With PET-OMat-S (machine-learned potential), we obtain for BaNCSCl [P21/m] (remark: doubtful: it includes the strain energy of another functional's geometry) a formation enthalpy of -1.22 eV per atom. Calculations on GaBAs$_{2}$ [R3m, No. 160] with PET-OMat-S (machine-learned potential) yield a formation enthalpy of 0.05 eV per atom. With DFT (PBEsol), we obtain for anatase iridium dioxide [I4$_{1}$/amd, No. 141] a formation enthalpy of -0.58 eV per atom. Measurements on IrO2 (P42/mnm) find a formation enthalpy of -58 kcal/mol, or -0.838 eV/atom (298 K). With r2SCAN meta-GGA, we obtain for HfTi$_{4}$N$_{5}$ [R$\bar{3}$m, No. 166] a formation enthalpy of -1.91 eV per atom.